Relaxed structures from a DFT study of F on C's site at the C core of the Lomer edge dislocation in SiC (F-43m)

They can include metastable forms and reference structures, such as a clean host or a free molecule. Learned potentials proposed many of the starting structures, and made any amorphous part.

The defect in the dipole's cell (C279FSi280, charge -1), relaxed in r2SCAN:
560
Lattice="15.3561 -15.482 -1.5404 15.3562 15.482 1.5401 0 0 12.3218" pbc="T T T"
Si 15.319 -13.818 0
C 13.92 -12.651 0
C 16.971 -12.723 0
Si 15.749 -9.391 0.001
Si 18.827 -9.437 0.001
Si 12.737 -9.318 0.001
Si 9.719 -9.222 0.003
C 20.431 -8.35 0.001
C 14.277 -8.26 0.002
C 17.315 -8.298 0.002
C 8.173 -8.215 0.004
C 11.263 -8.216 0.002
Si 6.65 -5.167 0.001
Si 9.726 -5.167 0.001
Si 12.741 -5.067 0.002
Si 15.747 -4.965 0.01
Si 18.828 -4.93 0.006
Si 21.975 -4.884 -0.003
Si 25.138 -4.9 -0.01
C 8.188 -4.18 0
C 5.18 -4.062 0
C 11.197 -4.062 0.001
C 14.169 -3.898 0.004
C 17.231 -3.83 0.018
C 20.358 -3.786 0.003
C 26.759 -3.797 -0.002
C 23.581 -3.733 -0.02
Si 7.041 -1.04 0
Si 9.34 -1.041 0
Si 4.181 -0.677 0
Si 12.203 -0.674 0.001
Si 1.131 -0.583 0
Si 15.262 -0.567 0.006
Si 18.379 -0.514 0.013
Si 28.741 -0.517 0
Si 21.58 -0.385 -0.005
Si 25.549 -0.372 0
C 15.08 -14.905 1.54
Si 14.075 -11.562 1.541
Si 17.124 -11.629 1.541
C 18.759 -10.558 1.541
C 15.665 -10.487 1.541
C 12.675 -10.375 1.541
Si 8.181 -7.196 1.541
Si 11.271 -7.19 1.541
Si 14.294 -7.187 1.542
Si 17.331 -7.181 1.542
Si 20.437 -7.198 1.541
Si 23.546 -7.21 1.539
C 6.639 -6.182 1.541
C 9.729 -6.185 1.541
C 12.778 -6.118 1.541
C 15.795 -6.07 1.544
C 18.874 -6.066 1.542
C 21.996 -6.038 1.54
Si 8.191 -3.176 1.54
Si 5.254 -3.019 1.54
Si 11.131 -3.016 1.541
Si 14.061 -2.807 1.544
Si 26.853 -2.674 1.539
Si 23.609 -2.603 1.508
C 6.774 -2.051 1.54
C 9.607 -2.051 1.54
C 3.935 -1.759 1.54
C 12.45 -1.756 1.542
C 15.481 -1.646 1.549
C 21.925 -1.579 1.498
C 28.545 -1.614 1.54
C 25.347 -1.493 1.538
Si 6.237 1.438 1.54
Si 10.13 1.437 1.54
Si 3.051 1.599 1.54
Si 13.303 1.611 1.54
Si 16.35 1.714 1.53
Si 19.195 1.722 1.488
Si 27.655 1.759 1.539
Si 24.841 2.087 1.535
C 8.176 2.41 1.54
C 4.779 2.656 1.54
C 11.572 2.664 1.54
C 14.708 2.795 1.532
C 17.706 2.926 1.506
C 26.391 3.05 1.536
C 23.509 3.283 1.547
Si 6.618 5.949 1.54
Si 9.746 5.947 1.539
Si 12.89 6.046 1.538
Si 15.963 6.096 1.534
Si 18.986 6.15 1.542
Si 21.984 6.245 1.548
C 8.185 7.11 1.54
C 11.292 7.131 1.538
C 14.404 7.188 1.537
C 17.449 7.214 1.54
C 20.455 7.265 1.542
Si 18.999 10.405 1.541
Si 12.917 10.531 1.539
Si 16.004 10.49 1.54
C 14.523 11.62 1.54
C 17.571 11.574 1.54
Si 17.155 -2.692 1.57
Si 20.282 -2.652 1.55
C 18.625 -1.535 1.58
Si 22.235 2.009 1.551
C 20.628 2.915 1.584
Si 15.319 -13.818 3.081
C 13.92 -12.651 3.081
C 16.972 -12.723 3.081
Si 15.75 -9.391 3.081
Si 18.828 -9.437 3.081
Si 12.738 -9.318 3.081
Si 9.719 -9.222 3.078
C 14.278 -8.261 3.081
C 17.316 -8.299 3.081
C 20.432 -8.35 3.081
C 8.173 -8.215 3.077
C 11.263 -8.216 3.079
Si 6.651 -5.167 3.08
Si 9.727 -5.166 3.08
Si 12.743 -5.066 3.08
Si 15.752 -4.963 3.081
Si 18.835 -4.928 3.081
Si 21.983 -4.882 3.081
Si 25.141 -4.897 3.081
C 8.189 -4.18 3.081
C 5.181 -4.062 3.081
C 11.199 -4.061 3.081
C 14.174 -3.898 3.081
C 17.24 -3.835 3.081
C 20.369 -3.787 3.081
C 26.764 -3.797 3.081
C 23.586 -3.722 3.081
Si 7.04 -1.041 3.081
Si 9.337 -1.042 3.081
Si 4.183 -0.677 3.081
Si 12.192 -0.671 3.081
Si 1.136 -0.583 3.081
Si 22 -0.626 3.08
Si 15.242 -0.546 3.081
Si 28.756 -0.517 3.08
Si 25.593 -0.371 3.08
Si 18.374 -0.067 3.081
F 20.522 0.054 3.079
C 5.9 0.377 3.081
C 10.465 0.38 3.081
C 2.805 0.515 3.081
C 13.551 0.533 3.081
C 16.565 0.684 3.081
C 27.355 0.671 3.08
C 22.854 0.986 3.081
C 24.45 1.08 3.08
Si 8.179 3.58 3.081
Si 4.905 3.764 3.081
Si 11.449 3.769 3.081
Si 14.571 3.874 3.081
Si 17.601 3.956 3.081
Si 20.565 4.032 3.081
Si 26.475 4.097 3.081
Si 23.519 4.258 3.081
C 6.591 4.786 3.081
C 9.765 4.787 3.081
C 12.944 4.937 3.081
C 16.025 5.022 3.081
C 19.039 5.095 3.081
C 21.978 5.224 3.081
C 25.055 5.248 3.081
Si 11.297 8.275 3.079
Si 14.402 8.292 3.08
Si 17.443 8.28 3.081
Si 20.457 8.287 3.081
C 9.753 9.437 3.078
C 12.865 9.408 3.08
C 15.945 9.398 3.08
C 18.954 9.359 3.081
Si 14.647 12.72 3.08
Si 17.697 12.658 3.08
C 16.276 13.811 3.081
C 15.073 -14.906 4.621
Si 14.076 -11.562 4.621
Si 17.125 -11.629 4.621
C 18.76 -10.558 4.621
C 15.666 -10.486 4.621
C 12.677 -10.374 4.622
Si 8.181 -7.197 4.617
Si 11.272 -7.191 4.619
Si 14.294 -7.187 4.619
Si 17.331 -7.181 4.619
Si 20.437 -7.198 4.621
Si 23.546 -7.21 4.622
C 6.64 -6.183 4.62
C 9.729 -6.186 4.619
C 12.778 -6.118 4.619
C 15.795 -6.07 4.617
C 18.875 -6.065 4.619
C 21.997 -6.038 4.622
Si 8.191 -3.177 4.621
Si 5.255 -3.02 4.621
Si 11.131 -3.017 4.621
Si 14.061 -2.807 4.618
Si 17.155 -2.692 4.592
Si 20.282 -2.652 4.611
Si 26.853 -2.674 4.622
C 6.774 -2.051 4.621
C 9.607 -2.051 4.621
C 3.935 -1.759 4.621
C 12.45 -1.756 4.62
C 15.481 -1.646 4.612
C 28.545 -1.613 4.621
C 18.626 -1.535 4.582
C 25.347 -1.492 4.623
Si 6.237 1.437 4.621
Si 10.13 1.437 4.621
Si 3.051 1.599 4.621
Si 13.303 1.611 4.622
Si 16.35 1.714 4.632
Si 27.655 1.759 4.622
Si 22.235 2.009 4.611
Si 24.841 2.087 4.626
C 8.176 2.41 4.622
C 4.78 2.656 4.621
C 11.572 2.664 4.622
C 14.708 2.795 4.63
C 20.627 2.915 4.577
C 26.39 3.05 4.625
C 23.509 3.282 4.614
Si 6.619 5.949 4.621
Si 9.746 5.948 4.622
Si 12.89 6.047 4.623
Si 15.963 6.096 4.627
Si 18.986 6.15 4.62
Si 21.984 6.245 4.613
C 8.185 7.111 4.621
C 11.292 7.132 4.622
C 14.404 7.188 4.624
C 17.45 7.214 4.622
C 20.455 7.265 4.619
Si 19 10.405 4.621
Si 12.919 10.53 4.621
Si 16.005 10.489 4.621
C 14.526 11.62 4.621
C 17.573 11.574 4.621
Si 23.609 -2.603 4.653
C 21.925 -1.579 4.663
Si 19.195 1.722 4.673
C 17.706 2.926 4.656
C 17.231 -3.83 6.143
Si 18.379 -0.514 6.148
Si 20.578 4.037 6.134
C 21.986 5.227 6.144
Si 15.317 -13.819 6.161
C 13.919 -12.652 6.161
C 16.971 -12.723 6.161
Si 15.75 -9.391 6.16
Si 18.828 -9.437 6.161
Si 12.739 -9.318 6.161
Si 9.722 -9.221 6.157
C 20.432 -8.35 6.161
C 14.278 -8.26 6.16
C 17.316 -8.298 6.16
C 8.176 -8.215 6.155
C 11.265 -8.215 6.159
Si 6.651 -5.169 6.161
Si 9.725 -5.169 6.161
Si 12.74 -5.068 6.159
Si 15.747 -4.965 6.151
Si 18.828 -4.93 6.156
Si 21.975 -4.884 6.164
Si 25.138 -4.899 6.171
C 8.188 -4.181 6.161
C 5.182 -4.062 6.161
C 11.196 -4.063 6.161
C 14.169 -3.899 6.157
C 20.358 -3.786 6.158
C 26.759 -3.795 6.163
C 23.581 -3.732 6.182
Si 7.041 -1.04 6.161
Si 9.34 -1.041 6.161
Si 4.182 -0.677 6.161
Si 12.203 -0.674 6.16
Si 1.131 -0.583 6.161
Si 15.262 -0.567 6.155
Si 28.741 -0.517 6.161
Si 21.58 -0.385 6.167
Si 25.549 -0.372 6.161
C 5.9 0.377 6.161
C 10.475 0.378 6.161
C 2.803 0.515 6.161
C 13.573 0.524 6.159
C 16.668 0.598 6.156
C 19.791 0.656 6.198
C 27.335 0.671 6.161
C 22.741 1.048 6.17
C 24.372 1.059 6.159
Si 8.181 3.58 6.162
Si 4.906 3.764 6.161
Si 11.455 3.768 6.163
Si 14.581 3.873 6.17
Si 17.612 3.957 6.183
Si 26.478 4.098 6.163
Si 23.527 4.26 6.152
C 6.592 4.786 6.161
C 9.769 4.786 6.163
C 12.951 4.935 6.167
C 16.033 5.024 6.18
C 19.049 5.097 6.159
C 25.06 5.251 6.156
Si 11.298 8.276 6.164
Si 14.403 8.293 6.164
Si 17.445 8.281 6.161
Si 20.459 8.286 6.159
C 9.753 9.437 6.165
C 12.866 9.409 6.163
C 15.946 9.399 6.162
C 18.956 9.359 6.161
Si 14.647 12.721 6.162
Si 17.698 12.658 6.161
C 16.276 13.811 6.161
C 15.071 -14.906 7.701
Si 14.076 -11.562 7.701
Si 17.125 -11.628 7.701
C 18.76 -10.558 7.701
C 15.666 -10.486 7.701
C 12.678 -10.374 7.701
Si 8.179 -7.203 7.701
Si 11.27 -7.193 7.701
Si 14.292 -7.188 7.698
Si 17.328 -7.183 7.699
Si 20.434 -7.199 7.701
Si 23.544 -7.211 7.703
C 6.641 -6.184 7.702
C 9.727 -6.189 7.701
C 12.776 -6.119 7.7
C 15.792 -6.07 7.695
C 18.87 -6.067 7.698
C 21.992 -6.04 7.703
Si 8.189 -3.177 7.701
Si 5.254 -3.019 7.702
Si 11.126 -3.018 7.701
Si 14.047 -2.815 7.699
Si 17.103 -2.752 7.697
Si 20.255 -2.67 7.701
Si 26.837 -2.67 7.701
Si 23.551 -2.553 7.705
C 6.773 -2.05 7.701
C 9.604 -2.051 7.702
C 3.933 -1.76 7.702
C 12.445 -1.758 7.701
C 15.467 -1.663 7.698
C 18.562 -1.613 7.704
C 28.534 -1.613 7.701
C 21.78 -1.498 7.705
C 25.323 -1.486 7.702
Si 6.237 1.437 7.701
Si 10.142 1.435 7.701
Si 3.05 1.599 7.701
Si 13.328 1.602 7.701
Si 16.417 1.666 7.7
Si 19.442 1.743 7.705
Si 27.652 1.757 7.702
Si 22.249 2.069 7.701
Si 24.833 2.077 7.702
C 8.18 2.41 7.701
C 4.78 2.656 7.701
C 11.589 2.66 7.701
C 14.755 2.768 7.702
C 17.81 2.838 7.702
C 20.698 3.036 7.703
C 26.387 3.043 7.702
C 23.54 3.308 7.701
Si 6.62 5.948 7.702
Si 9.749 5.947 7.703
Si 12.895 6.047 7.705
Si 15.969 6.099 7.71
Si 18.994 6.153 7.699
Si 21.989 6.246 7.691
C 8.186 7.11 7.702
C 11.295 7.131 7.705
C 14.407 7.19 7.708
C 17.455 7.216 7.702
C 20.461 7.266 7.699
Si 19.001 10.405 7.701
Si 12.916 10.533 7.703
Si 16.005 10.491 7.702
C 14.524 11.621 7.702
C 17.573 11.574 7.702
Si 15.317 -13.819 9.241
C 13.919 -12.651 9.241
C 16.971 -12.723 9.241
Si 15.749 -9.39 9.241
Si 18.827 -9.437 9.241
Si 12.739 -9.317 9.241
Si 9.722 -9.221 9.246
C 20.43 -8.35 9.241
C 14.279 -8.258 9.241
C 17.315 -8.297 9.241
C 8.176 -8.215 9.248
C 11.265 -8.214 9.244
Si 6.65 -5.169 9.242
Si 9.723 -5.17 9.242
Si 12.736 -5.071 9.242
Si 15.735 -4.981 9.242
Si 18.82 -4.943 9.241
Si 21.966 -4.883 9.241
Si 25.125 -4.888 9.241
C 8.187 -4.181 9.242
C 5.181 -4.062 9.242
C 11.194 -4.064 9.241
C 14.164 -3.903 9.242
C 17.216 -3.857 9.242
C 20.343 -3.795 9.241
C 26.751 -3.792 9.242
C 23.551 -3.704 9.241
Si 7.04 -1.04 9.242
Si 9.339 -1.041 9.242
Si 4.181 -0.677 9.242
Si 12.201 -0.676 9.241
Si 1.129 -0.583 9.242
Si 15.254 -0.577 9.241
Si 18.353 -0.519 9.242
Si 28.737 -0.517 9.241
Si 21.546 -0.375 9.242
Si 25.54 -0.371 9.242
C 5.899 0.377 9.242
C 10.476 0.377 9.242
C 2.802 0.515 9.242
C 13.575 0.519 9.242
C 16.664 0.581 9.242
C 19.753 0.668 9.242
C 27.331 0.671 9.242
C 22.724 1.057 9.242
C 24.362 1.059 9.242
Si 8.184 3.579 9.242
Si 4.907 3.764 9.242
Si 11.464 3.764 9.242
Si 14.603 3.857 9.242
Si 17.652 3.918 9.242
Si 20.603 4.089 9.242
Si 26.479 4.096 9.241
Si 23.539 4.274 9.242
C 6.593 4.785 9.242
C 9.774 4.784 9.242
C 12.965 4.927 9.242
C 16.06 5.001 9.242
C 19.052 5.105 9.242
C 22.009 5.256 9.242
C 25.07 5.26 9.242
Si 11.296 8.276 9.244
Si 14.4 8.298 9.242
Si 17.447 8.282 9.242
Si 20.461 8.284 9.242
C 9.75 9.435 9.247
C 12.862 9.412 9.243
C 15.947 9.399 9.242
C 18.958 9.359 9.242
Si 14.64 12.722 9.242
Si 17.695 12.658 9.242
C 16.272 13.811 9.242
C 15.073 -14.906 10.782
Si 14.076 -11.561 10.781
Si 17.124 -11.628 10.782
C 18.759 -10.557 10.782
C 15.666 -10.485 10.782
C 12.678 -10.373 10.78
Si 8.181 -7.198 10.786
Si 11.27 -7.191 10.784
Si 14.292 -7.188 10.785
Si 17.327 -7.183 10.784
Si 20.434 -7.2 10.782
Si 23.544 -7.211 10.78
C 6.639 -6.183 10.783
C 9.728 -6.186 10.784
C 12.776 -6.118 10.784
C 15.792 -6.07 10.788
C 18.869 -6.067 10.785
C 21.991 -6.04 10.78
Si 8.189 -3.177 10.782
Si 5.253 -3.019 10.782
Si 11.127 -3.018 10.782
Si 14.047 -2.815 10.784
Si 17.103 -2.752 10.786
Si 20.255 -2.67 10.782
Si 26.837 -2.671 10.782
Si 23.552 -2.553 10.778
C 6.773 -2.05 10.782
C 9.604 -2.051 10.782
C 3.933 -1.759 10.782
C 12.445 -1.758 10.782
C 15.467 -1.663 10.785
C 18.562 -1.613 10.779
C 28.534 -1.613 10.782
C 21.78 -1.498 10.778
C 25.323 -1.486 10.782
Si 6.237 1.437 10.782
Si 10.142 1.435 10.782
Si 3.05 1.599 10.782
Si 13.328 1.602 10.782
Si 16.417 1.666 10.783
Si 19.442 1.743 10.779
Si 27.652 1.757 10.781
Si 22.249 2.069 10.782
Si 24.833 2.077 10.781
C 8.18 2.41 10.782
C 4.779 2.656 10.782
C 11.589 2.659 10.782
C 14.755 2.768 10.781
C 17.81 2.838 10.781
C 20.698 3.036 10.781
C 26.387 3.044 10.781
C 23.54 3.308 10.782
Si 6.619 5.948 10.782
Si 9.749 5.946 10.781
Si 12.895 6.045 10.778
Si 15.969 6.099 10.773
Si 18.994 6.153 10.784
Si 21.989 6.246 10.792
C 8.185 7.108 10.781
C 11.296 7.128 10.78
C 14.407 7.19 10.776
C 17.455 7.216 10.782
C 20.461 7.266 10.784
Si 19 10.405 10.782
Si 12.911 10.534 10.782
Si 16.003 10.491 10.782
C 14.52 11.621 10.782
C 17.571 11.574 10.782
C 5.899 0.377 12.322
C 10.474 0.378 12.322
C 2.803 0.515 12.322
C 13.573 0.524 12.324
C 16.667 0.598 12.327
C 19.791 0.656 12.285
C 27.335 0.671 12.322
C 22.741 1.048 12.313
C 24.372 1.059 12.324
Si 8.18 3.579 12.321
Si 4.906 3.764 12.322
Si 11.455 3.767 12.32
Si 14.581 3.872 12.314
Si 17.612 3.957 12.3
Si 20.578 4.037 12.35
Si 26.479 4.098 12.32
Si 23.527 4.26 12.331
C 6.591 4.785 12.322
C 9.768 4.785 12.321
C 12.951 4.934 12.317
C 16.033 5.024 12.304
C 19.049 5.097 12.324
C 21.986 5.227 12.339
C 25.06 5.252 12.327
Si 11.296 8.274 12.318
Si 14.401 8.293 12.319
Si 17.444 8.281 12.322
Si 20.458 8.286 12.324
C 9.751 9.434 12.316
C 12.863 9.409 12.32
C 15.945 9.399 12.321
C 18.955 9.359 12.322
Si 14.64 12.722 12.322
Si 17.695 12.658 12.322
C 16.272 13.811 12.322
